Calculated properties

| Compound | Symmetry | System | Method | Remark | Result | observed |
|---|---|---|---|---|---|---|
| BaNa6As | R-3m, no. 166 | same cell size and shape as BaNa6Sb | LAK | - | density of states within about 0.2 eV of the Fermi level 0.426 states/eV per atom | - |
| Ba2LaTaO6 | P21/c | - | HSE06 | - | shortest distance from La to its first shell of neighbours 2.379 Å; longest distance from La to its first shell of neighbours 2.389 Å | - |
| BaMn2NP | Cmcm | at 5 GPa | PBEsol | not the ground state | volume 14.0 Å³/atom | - |
| Fe2Co2Al3Si | P4/mmm, no. 123 | under uniaxial strain of +1% in the [001] direction | PBEsol | - | net moment 0.03 μB/atom | - |
| CoPt7 | I4/mmm, no. 139 | - | PBEsol | doubtful | magnetocrystalline anisotropy (positive for an easy axis) -0.021 meV/atom | - |
| SrPbSi | Pnma, no. 62 | - | PBEsol | - | density of states within about 0.4 eV of the Fermi level 0.537 states/eV per atom | - |
| Cd2Sn2ZnSe5 | R3m, no. 160 | - | r2SCAN | - | volume 23.7 Å³/atom | - |
| Pd8Te | I4/mmm, no. 139 | under uniaxial strain of +0.75% in the [110] direction | PBEsol | - | density of states within about 0.2 eV of the Fermi level 1.043 states/eV per atom; energy relative to the unstrained cell 0.104 meV/atom; uniaxial stress, positive in tension 0.349 GPa | - |
| Ti2Ir6B | Fm-3m, no. 225 | - | PET-OMat-S (machine-learned potential) | - | shear modulus (Hill average) 142.5 GPa; Young's modulus (Hill average) 364.5 GPa; elastic constant C11 463.0 GPa; elastic constant C12 181.6 GPa; elastic constant C44 143.7 GPa; Poisson's ratio (Hill average) 0.279 | - |
| Ba4RuAu | C2/m, no. 12 | - | MACE-MPA-0 (machine-learned potential) | - | bulk modulus 12 GPa | - |
| Ir7Pt | Fmm2, no. 42 | - | LAK | - | density of states within about 0.2 eV of the Fermi level 1.220 states/eV per atom | - |
| C10H8BCl2N2 | P-1, no. 2 | - | PET-MAD-S 1.6+D3(BJ) (machine-learned potential) | - | bulk modulus 10 GPa | - |
| GaAl2As3 | P3m1, no. 156 | same cell size and shape as GaAl2P3 | PBEsol | - | mean distance to the nearest neighbour 2.363 Å; mean distance from the As site to its 4 nearest neighbours 2.365 Å | - |
| MgCu2SnTe4 | Amm2 | - | r2SCAN | - | energy of formation -0.35 eV/atom | - |
| Pb4CdS2Se3 | R3m, no. 160 | at 4 GPa | PBEsol | - | lattice constant a 4.114 Å; lattice constant c 50.18 Å; density 8.415 g/cm³; mean distance to the nearest neighbour 2.872 Å; shortest distance from Pb to its first shell of neighbours 2.884 Å; longest distance from Pb to its first shell of neighbours 2.981 Å | - |
| VNi6Si | P4/mmm, no. 123 | [100] axis strained by +1.6%, remaining dimensions unchanged | MACE-MPA-0 (machine-learned potential) | - | energy relative to the unstrained cell 2.779 meV/atom; uniaxial stress, positive in tension 4.964 GPa | - |
| PbCdSnTe3 | P3m1, no. 156 | - | PET-OMat-S (machine-learned potential) | - | bulk modulus 36 GPa | - |
| Ti3Co2Au3 | P-62m, no. 189 | under +3.38% shear between [11-20] and [0001] | WC | - | density of states within about 0.2 eV of the Fermi level 0.755 states/eV per atom | - |
| C6H6AlIO2 | P-1, no. 2 | at 0.5 GPa | HSE06+D3 | doubtful | hole mass (harmonic mean over directions) 3.074 m_e | - |
| ScAgSe2 | P3m1 | - | r2SCAN | - | bulk modulus 63 GPa | - |
| ZrNiSi2 | Cmcm, no. 63 | - | MACE-MPA-0 (machine-learned potential) | - | volume 14.7 Å³/atom | - |
| CrAu3 | Pm-3m, no. 221 | ε_biax = +2% in the (001) plane | PET-OMat-S (machine-learned potential) | - | volume 17.5 Å³/atom | - |
| Ge3Pb5 | Fmm2, no. 42 | - | r2SCAN+rVV10 | - | density of states within about 0.2 eV of the Fermi level 0.218 states/eV per atom | - |
| Heusler TiRu2Si | - | under uniaxial strain of +0.5% in the [110] direction | optB88-vdW | - | volume 13.7 Å³/atom | - |
| Sr2Zr3O8 | C2/m, no. 12 | at 8 GPa | HSE06 | - | lattice constant a 11.48 Å; lattice constant b 6.465 Å; lattice constant c 5.405 Å; density 5.122 g/cm³; mean distance to the nearest neighbour 2.104 Å; shortest distance from Zr to its first shell of neighbours 2.024 Å | - |
| Ge2MnSe4 | C2/m, no. 12 | moments aligned ↑↑↓ | LDA (VWN) | doubtful | energy relative to the parallel start 10.88 meV per Mn atom | - |
| HgMn6Te7 | I-4m2, no. 119 | - | PBEsol+DMFT | - | computed band gap 1.24 eV | - |
| NaLi2AcSb2 | P-3m1 | - | B1WC | - | volume 25.2 Å³/atom | - |
| NaLiZnS2 | P3m1, no. 156 | - | HSE06 | - | energy of formation -1.19 eV/atom | - |
| C4H10N2O2 | Pnma, no. 62 | - | rVV10 | - | hole mass (harmonic mean over directions) 3.110 m_e | - |
| RbAsCl4 | C2, no. 5 | - | PBEsol | doubtful | hole mass (harmonic mean over directions) 5.283 m_e | - |
| stannite copper zinc germanium selenide | - | ε_biax = -1% in the (100) plane | HSE06 | - | computed band gap 0.87 eV | unstrained Cu2ZnGeSe4 (tetragonal): band gap 1.63 eV |